With DFT-PBE, we obtain for spinel CuCo2O4 (+1.6% biaxial strain parallel to (001), zero out-of-plane strain) a mean distance to the closest neighbouring atom of 1.939 Å, a smallest first-neighbour distance of oxygen of 1.929 Å and a maximum first-shell O–neighbour separation r_max of 1.999 Å. Calculations on Fe6Ga2C (space group P4/mmm) (-3.6% biaxial strain parallel to (100), zero out-of-plane strain) with DFT-PBEsol yield a mean distance to the closest neighbouring atom of 2.105 Å, a smallest first-neighbour distance of gallium of 2.474 Å and a maximum first-shell Ga–neighbour separation r_max of 2.617 Å. With DFT-PBEsol, we obtain for Zr5CuSn3 (space group P63/mcm) (uniaxial strain ∥ [11-20]: -3%, transverse dimensions constant) a mean distance to the closest neighbouring atom of 2.773 Å, a smallest first-neighbour distance of tin of 2.847 Å and a maximum first-shell Sn–neighbour separation r_max of 3.079 Å. With DFT-r2SCAN, we obtain for GeSi5 (space group Imm2) (applied [100]–[001] shear of +2.4%) a mean distance to the closest neighbouring atom of 2.353 Å, a smallest first-neighbour distance of germanium of 2.379 Å and a maximum first-shell Ge–neighbour separation r_max of 2.404 Å. With DFT-PBE, we obtain for NbTi3O8 (space group C222) (+1% biaxial strain parallel to (001), zero out-of-plane strain) a mean distance to the closest neighbouring atom of 1.982 Å, a smallest first-neighbour distance of oxygen of 1.960 Å and a maximum first-shell O–neighbour separation r_max of 2.027 Å. Calculations on VSSe (space group P3m1) (lattice parameters set to NbSSe values) with PBE+D3(BJ) yield a mean distance to the closest neighbouring atom of 2.442 Å and a mean distance between the vanadium site and the 6 closest atoms of 2.456 Å. Calculations on Ag5CuSn2 (space group Pm) (uniaxial strain ∥ [100]: +1%, transverse dimensions constant) with DFT-PBEsol yield a mean distance to the closest neighbouring atom of 2.860 Å, a smallest first-neighbour distance of tin of 2.839 Å and a maximum first-shell Sn–neighbour separation r_max of 3.015 Å. Calculations on Pt2SSe (space group P-6m2) (on the lattice of Ni2SSe) with DFT-PBEsol yield a mean distance to the closest neighbouring atom of 2.396 Å and a mean distance between the platinum site and the 8 closest atoms of 2.442 Å. Calculations on ordered AuGaS1.5Se0.5 (space group P3m1) (lattice parameters set to In2Ga2S3Se values) with PBE+D3(BJ) yield a mean distance to the closest neighbouring atom of 2.410 Å and a mean distance between the gold site and the 4 closest atoms of 2.441 Å. Calculations on AgInO2 (space group Cmcm) (lattice parameters set to AgFeO2 values) with DFT-PBE yield a mean distance to the closest neighbouring atom of 2.018 Å and a mean distance between the indium site and the 6 closest atoms of 2.096 Å. Calculations on In3PAs2 (space group I-4m2) (+3% biaxial strain parallel to (001), zero out-of-plane strain) with DFT-PBEsol yield a mean distance to the closest neighbouring atom of 2.650 Å, a smallest first-neighbour distance of arsenic of 2.678 Å and a maximum first-shell As–neighbour separation r_max of 2.679 Å. Calculations on cubic BaSnO3 (space group Pm-3m) (+3% biaxial strain in the (111) plane, other dimensions held) with DFT-r2SCAN yield a mean distance to the closest neighbouring atom of 2.278 Å, a smallest first-neighbour distance of tin of 2.109 Å and a maximum first-shell Sn–neighbour separation r_max of 2.109 Å.